{"formula": "In₂TlSbS₄", "sg": "#121", "xc": "DFT (PBE)", "volume [Å³/atom]": 29.8}
{"formula": "CoFeSi", "sg": "#164", "case": "Ga on the Fe site (Ga_Fe) (site 2 of 2), with 16.7% gallium and -1.2% equibiaxial strain parallel to (0001) in the ordered crystal's frame", "xc": "DFT (PBE)", "density of states within about 0.4 eV of the Fermi level [states/eV per atom]": 0.591, "spin polarisation near the Fermi level [%]": 4.16, "net spin moment of the cell [μB]": 12.8, "largest spin moment on one atom [μB]": 2.694}
{"formula": "ZnLaSbO", "sg": "#129", "xc": "PET-OMat-S+D3(BJ) (machine-learned potential)", "volume [Å³/atom]": 20.6}
{"formula": "AuCuSn8", "sg": "C222", "case": "(010) surface, 5.9 Å film", "xc": "RPBE", "remark": "doubtful", "density of states within about 0.2 eV of the Fermi level [states/eV per atom]": 0.443}